DFT results

We ran LDA (CP2K, on a learned potential's structure, mesh ang: 28, transmission mesh ang: 130) on a Σ13(320) grain boundary in copper with the host atom at the expanded site replaced by oxygen and that at the compressed site removed and found that its specific resistance is 0.685 fΩ m².

We ran r²SCAN (CP2K, on a learned potential's structure) on the Cu Σ5(310) grain boundary with substitutional C at the tight site and found that its specific resistance is 0.703 fΩ m².